DFT-PBEsol gives Ca₄PbBi₂O₂ (space group No. 25) a cell volume per atom of 24.4 Å³ per atom.

GFN1-xTB (tight binding) predicts that ZnAg₇ (space group No. 225) has a cell volume per atom of 18.8 Å³ per atom.

Stillinger-Weber (force field) predicts that Cd₈SeTe₇ (space group No. 160) has a cell volume per atom of 33.2 Å³ per atom.

DFT-PBEsol gives BaWO₄ (barium tungstate) (space group No. 141) a cell volume per atom of 19.0 Å³ per atom.

rev-vdW-DF2 predicts that Sn₃S₂Se₄ (space group No. 156) has a cell volume per atom of 25.2 Å³ per atom.

DFT (r2SCAN) gives MnBeSeTe (space group No. 156) a cell volume per atom of 24.1 Å³ per atom.

r²SCAN+D3(BJ) gives NbW₃S₃Se₅ (space group No. 156) (+1% biaxial strain in the (0001) plane) a cell volume per atom of 20.2 Å³ per atom.

DFT-PBEsol predicts that NbRu2Ag (space group P4/mmm) has a cell volume per atom of 14.8 Å³ per atom.

PET-OMAD-S (machine-learned potential) predicts that HfSnO₄ (space group No. 31) (+1% uniaxial strain along [001]) has a cell volume per atom of 12.3 Å³ per atom.

hybrid DFT (HSE06) gives Cu₄CdHgCl₈ (space group No. 38) a cell volume per atom of 24.8 Å³ per atom.

DFT (r2SCAN) predicts that Mg₂Mn₂S₃Se (space group No. 8) (+3% uniaxial strain along [001]) has a cell volume per atom of 23.2 Å³ per atom.

hybrid DFT (HSE06) gives Au4CuGa (space group Cmmm) (remark: doubtful: it relaxed to a cell whose proportions differ from the given one's by over 8%) a cell volume per atom of 16.2 Å³ per atom.